DFT results

## 4H-SiC, vacant Si site (Vac_Si), energetically preferred configuration in each charge state
DD-r2SCAN results
remark: not checked against measurements
relaxation volume in charge state -2 with the Fermi level at the valence band maximum: 3.6 Å^3
relaxation volume in charge state -2 with the Fermi level at the conduction band minimum: 2.7 Å^3
change in formation energy per unit tensile biaxial strain in the (001) plane for charge state -2 with the Fermi level at the valence band maximum: 16 meV/%
strain derivative of the defect formation energy under uniaxial tension along [100], charge state -2, Fermi level at the VBM: 6 meV/%